Simulation summary

formula	system	functional	remark	energy gain per atom on clustering of isolated adatoms (positive if clustering is favorable) [eV]
supported Ru_6 cluster on the θ-TaN(0001) surface with a complete NH layer in the next N positions	putative global minimum, unreacted with the surface	RPBE	the same calculation in r2SCAN+rVV10 missed its lab check; the intact adatom is only metastable; rests on an intact structure that is metastable against reacting with the surface; an idealized termination	1.66